Computed values

Formula  Space group  System  Theory  Remark  Result  experimental value
Hf3GeO8  Cmmm, No. 65  external pressure of 12 GPa  r²SCAN  doubtful  hole effective mass mh* harmonically averaged over directions 0.854 mₑ  -
Cs2PNO6  Pm, No. 6  +2% biaxial strain parallel to (100), zero out-of-plane strain  PBE0@PBE  -  calculated direct band gap 5.813 eV  -
TaNb2W4Al  P4/mmm, No. 123  -  PET-MAD-S 1.6 (machine-learned potential)  -  average volume per atom 16.5 Å³/atom  -
Sr2Ga3Al5  P2, No. 3  external pressure of 2 GPa  PBE+D3(BJ)  -  N(E) within ~0.2 eV of EF 0.223 states/eV per atom  -
V  Im-3m  +1% biaxial strain in the (110) plane  GGA-PBEsol  -  mass per unit volume 6.493 g/cm^3; average nearest-neighbor distance 2.547 Å; smallest first-neighbour distance of vanadium 2.547 Å; longest V–neighbour distance in the first coordination sphere 2.588 Å; ε⊥ (normal to the (110) plane) -1.389 %  unstrained V (cubic, Im-3m): density = 6110 kg/m³, or 6.11 g/cm³ (298 K)
RuCoAl2  P2_1, No. 4  +3% (100) biaxial strain  revPBE  -  N(E) within ~0.2 eV of EF 0.796 states/eV per atom  -
Ga3P2Sb  I-4m2, No. 119  -  GGA-PBE  -  elastic Debye temperature θD 340.4 K  -
PbAl2S4  Cccm, No. 66  +2% (001) biaxial strain  DFT-LDA  -  calculated direct band gap 2.344 eV  -